Computed values

* SrWN<sub>3</sub> (P1): r2SCAN formation energy -0.8 eV/atom
* ordered W<sub>0.875</sub>Mo<sub>0.125</sub> (R-3m), isolated Sb impurity: r2SCAN heat of solution of Sb 1.88 eV, heat of solution of Sb at saturation 1.88 eV, change of volume by one atom of Sb 3.5 Å³
* (11-2)-oriented m-Ni<sub>4</sub>B<sub>3</sub> surface, spin-paired calculation: RPBE surface energy 1.7 J/m2
* Y<sub>2</sub>Rh<sub>3</sub>Ga (R-3m): r2SCAN formation energy -0.9 eV/atom